Computed values

At the r²SCAN+rVV10 level, the removal of one surface atom as CH4(g) on initially bare diamond(100), with symmetric dimers (2×1), after adsorbing 19.8 H per nm² (1.01 nm² cell) (remark: not checked against measurements; a rebuilt layer, which a real surface needn't reach; an upper bound; r2SCAN+rVV10's magnetism here may be an artefact) shows a removal energy (at the easiest site found, with any ligands taken from the surface) of 0.81 eV.
At the RPBE//r²SCAN+rVV10 level, the removal of one surface atom as H2O(g) on reconstructed fluorinated β-Ga2O3(010) with terminal and bridging F after adsorption of 4.4 HF/nm² (1.37 nm² surface cell) (remark: not checked against measurements; a rebuilt layer, which a real surface needn't reach; an upper bound) shows a removal energy (at the easiest site found, with any ligands taken from the surface) of 1.03 eV.
At the rev-vdW-DF2//r²SCAN+rVV10 level, the removal of one surface atom as SiBr3(g) on initially bare Si0.5Ge0.5(100), with buckled dimers (p(2×2)), after adsorbing 13.1 Br per nm² (1.23 nm² surface cell) (remark: not checked against measurements; a rebuilt layer, which a real surface needn't reach; an upper bound; one random arrangement of the alloy) shows a removal energy (at the easiest site found, with any ligands taken from the surface) of 2.33 eV.
At the RPBE//r²SCAN+rVV10 level, the removal of one surface atom as MoBr(g) on Mo(110) + 10.7 Br/nm² (adsorbed on the bare surface) (0.84 nm² surface cell) (remark: not checked against measurements; an upper bound) shows a removal energy (at the easiest site found, with any ligands taken from the surface) of 4.26 eV.
According to HSE06//r²SCAN+rVV10, the removal of one surface atom as SiH4(g) on H-adsorbed Si(111) (θ = 15.6 H/nm², clean starting surface: 2×2 with adatoms and rest atoms) (1.53 nm² surface cell) (remark: not checked against measurements; a rebuilt layer, which a real surface needn't reach; an upper bound) has a removal energy (at the easiest site found, with any ligands taken from the surface) of 0.50 eV.
At the rev-vdW-DF2//r²SCAN+rVV10 level, the removal of one surface atom as CuI2(g) on Cu(111) + 6.1 I/nm² (adsorbed on the bare surface) (0.66 nm² surface cell) (remark: not checked against measurements; an upper bound) shows a removal energy (at the easiest site found, with any ligands taken from the surface) of 4.70 eV.
According to r²SCAN+rVV10, the removal of one surface atom as TiCl4(g) on initially clean anatase TiO2(101) after substitution of 3.4 O atoms per nm², each by 2 Cl (1.16 nm² surface cell) (remark: not checked against measurements; an upper bound) has a removal energy (at the easiest site found, with any ligands taken from the surface) of 3.03 eV.
At the rev-vdW-DF2//r²SCAN+rVV10 level, the removal of one surface atom as PCl3(g) on InP(110) slab with 2.0 HCl per nm² adsorbed on its originally bare surface (1.47 nm² surface cell) (remark: not checked against measurements; an upper bound) shows a removal energy (at the easiest site found, with any ligands taken from the surface) of 4.61 eV.
According to rev-vdW-DF2//r²SCAN+rVV10, the removal of one surface atom as ZrBr4(g) on initially unmodified, bare monoclinic ZrO2(-111) in which 6.8 O per square nanometre have each given way to 2 Br (1.33 nm² surface cell) (remark: not checked against measurements; a rebuilt layer, which a real surface needn't reach; an upper bound) has a removal energy (at the easiest site found, with any ligands taken from the surface) of 0.66 eV.
According to RPBE//r²SCAN+rVV10, the removal of one surface atom as AlH(g) on Al(111) + 3.6 H/nm² (adsorbed on the bare surface) (0.83 nm² surface cell) (remark: not checked against measurements; an upper bound) has a removal energy (at the easiest site found, with any ligands taken from the surface) of 2.61 eV.
According to rev-vdW-DF2//r²SCAN+rVV10, the removal of one surface atom as ZnF2(g) on rearranged form of amorphous InGaZnO4 with OH, after adsorbing 6.9 HF per nm² (1.16 nm² cell) (remark: not checked against measurements; a rebuilt layer, which a real surface needn't reach; an upper bound; one patch of a glass that a learned potential made) has a removal energy (at the easiest site found, with any ligands taken from the surface) of 2.64 eV.
According to RPBE//r²SCAN+rVV10, the removal of one surface atom as MgF2(g) on MgO(100), bare before modification, with each of 11.4 O per nm² replaced by 2 F (1.41 nm² surface cell) (remark: not checked against measurements; a rebuilt layer, which a real surface needn't reach; an upper bound; the slab may be too thin) has a removal energy (at the easiest site found, with any ligands taken from the surface) of 4.27 eV.
According to rev-vdW-DF2//r²SCAN+rVV10, the removal of one surface atom as SiF4(g) on restructured a-SiO2 with F after substituting 2 F for each of 2.1 O atoms per nm² (1.45 nm² surface cell) (remark: not checked against measurements; an upper bound; one patch of a glass that a learned potential made) has a removal energy (at the easiest site found, with any ligands taken from the surface) of 3.38 eV.
According to rev-vdW-DF2//r²SCAN+rVV10, the removal of one surface atom as LaF3(g) on reconstructed hydroxylated hexagonal La2O3(0001) with OH groups after adsorption of 5.0 HF/nm² (1.20 nm² surface cell) (remark: not checked against measurements; a rebuilt layer, which a real surface needn't reach; an upper bound) has a removal energy (at the easiest site found, with any ligands taken from the surface) of 4.78 eV.
At the rev-vdW-DF2//r²SCAN+rVV10 level, the removal of one surface atom as GeCl(g) on HCl-adsorbed Ge(100) (θ = 0.8 HCl/nm², clean starting surface: p(2×2), buckled dimers) (1.28 nm² surface cell) (remark: not checked against measurements; an upper bound) shows a removal energy (at the easiest site found, with any ligands taken from the surface) of 3.92 eV.
At the HSE06//r²SCAN+rVV10 level, the removal of one surface atom as AlF3(g) on hydroxylated α-Al2O3(0001) with 15.3 bridging OH/nm², after substitution of 5.1 OH/nm² by F (1.37 nm² surface cell) (remark: not checked against measurements; an upper bound) shows a removal energy (at the easiest site found, with any ligands taken from the surface) of 4.34 eV.
At the r²SCAN+rVV10 level, the removal of one surface atom as HfBr4(g) on initially bare monoclinic HfO2(-111), after replacing 6.9 O per nm² by 2 Br each (1.31 nm² cell) (remark: not checked against measurements; a rebuilt layer, which a real surface needn't reach; an upper bound) shows a removal energy (at the easiest site found, with any ligands taken from the surface) of 0.47 eV.
At the HSE06//r²SCAN+rVV10 level, the removal of one surface atom as SiCl4(g) on β-Si3N4(0001) with 6.0 OH and 6.0 NH per nm², after replacing 6.0 OH per nm² by Cl (1.50 nm² cell) (remark: not checked against measurements; an upper bound; the starting surface has a lower form) shows a removal energy (at the easiest site found, with any ligands taken from the surface) of 7.38 eV.
According to HSE06//r²SCAN+rVV10, the removal of one surface atom as GaCl3(g) on Cl-covered GaAs(110) at a coverage of 4.4 Cl atoms/nm², starting from the clean surface (1.35 nm² surface cell) (remark: not checked against measurements; a rebuilt layer, which a real surface needn't reach; an upper bound) has a removal energy (at the easiest site found, with any ligands taken from the surface) of 2.63 eV.
According to rev-vdW-DF2//r²SCAN+rVV10, the removal of one surface atom as Au(g) on Au(100) + 5.9 Br/nm² (adsorbed on the bare surface) (1.34 nm² surface cell) (remark: not checked against measurements; an upper bound) has a removal energy (at the easiest site found, with any ligands taken from the surface) of 3.64 eV.
According to RPBE//r²SCAN+rVV10, the removal of one surface atom as H2O(g) on initially bare wurtzite ZnO(10-10), after adsorbing 6.0 HCl per nm² (1.34 nm² cell) (remark: not checked against measurements; an upper bound) has a removal energy (at the easiest site found, with any ligands taken from the surface) of 0.66 eV.
At the r²SCAN+rVV10 level, the removal of one surface atom as NH3(g) on AlN(10-10), with one NH2 on each top Al and one H on each top N, after adsorbing 6.5 HCl per nm² (0.93 nm² surface cell) (remark: not checked against measurements; an upper bound) shows a removal energy (at the easiest site found, with any ligands taken from the surface) of 0.83 eV.
According to r²SCAN+rVV10, the removal of one surface atom as GaF3(g) on slab of GaN(0001) passivated with NH2 on ¾ of its uppermost Ga atoms and NH3 on the remaining ¼, after one-for-one replacement of NH2 by F to a coverage of 2.9 F/nm² (1.05 nm² surface cell) (remark: not checked against measurements; an upper bound; the polar slab has an unscreened field) has a removal energy (at the easiest site found, with any ligands taken from the surface) of 8.93 eV.
At the rev-vdW-DF2//r²SCAN+rVV10 level, the removal of one surface atom as NiF2(g) on originally adsorbate-free NiSi(010) (space group setting Pnma, shortest cell edge b) after an uptake of 10.6 F atoms/nm² (1.13 nm² surface cell) (remark: not checked against measurements; a rebuilt layer, which a real surface needn't reach; an upper bound; the starting surface has a lower form) shows a removal energy (at the easiest site found, with any ligands taken from the surface) of 5.21 eV.
According to RPBE//r²SCAN+rVV10, the removal of one surface atom as SiF4(g) on 4H-SiC(0001), with one H on each top Si atom, after adsorbing 4.1 HF per nm² (0.98 nm² cell) (remark: not checked against measurements; a rebuilt layer, which a real surface needn't reach; an upper bound; on the hexagonally stacked one of this polytype's two terraces) has a removal energy (at the easiest site found, with any ligands taken from the surface) of 2.05 eV.
At the rev-vdW-DF2//r²SCAN+rVV10 level, the removal of one surface atom as W(g) on W(110) + 7.1 F/nm² (adsorbed on the bare surface) (0.85 nm² surface cell) (remark: not checked against measurements; an upper bound) shows a removal energy (at the easiest site found, with any ligands taken from the surface) of 9.01 eV.
According to RPBE//r²SCAN+rVV10, the removal of one surface atom as MoO3(g) on ML-MoS2 with a substitutional O density of 2.9 nm⁻² on S sites (1.40 nm² surface cell) (remark: not checked against measurements; an upper bound) has a removal energy (at the easiest site found, with any ligands taken from the surface) of 9.63 eV.
According to r²SCAN+rVV10, the removal of one surface atom as H2O(g) on hydroxylated bixbyite In2O3(111), with 3.4 bridging OH per nm², after adsorbing 0.6 HCl per nm² (1.78 nm² cell) (remark: not checked against measurements; a rebuilt layer, which a real surface needn't reach; an upper bound) has a removal energy (at the easiest site found, with any ligands taken from the surface) of 1.22 eV.